When monoclinic Y(O2)(OH)·3H2O in P2_1/m is calculated with r²SCAN+rVV10, the calculated density is 2.55 g/cm^3, the energy relative to competing phases is 94 meV per atom and the cohesive energy (E_coh) is 4.13 eV/atom.
When a (001) slab of tetragonal LiRuAl2 in P4/mmm is calculated with GGA-PBEsol, the surface energy is 1.02 J m-2.